Calculated properties

H1 Li2 P1 S4 in P1 was studied in DFT (LDA) (remark: doubtful: it includes the strain energy of another functional's geometry), where its ΔHf equals -0.75 eV per atom. Within AM05, NbAu2Zn in Fm-3m (remark: doubtful: it includes the strain energy of another functional's geometry) is found to have a ΔHf of -0.09 eV per atom. Within r²SCAN+rVV10, the Sc-Ru-Au-Ga compound Sc4RuAu2Ga in R-3m is found to have a ΔHf of -0.76 eV per atom. Within rev-vdW-DF2, the Mg-Hf-Rh compound Mg3HfRh8 in P3m1 (remark: doubtful: it includes the strain energy of another functional's geometry) is found to have a ΔHf of -0.38 eV per atom.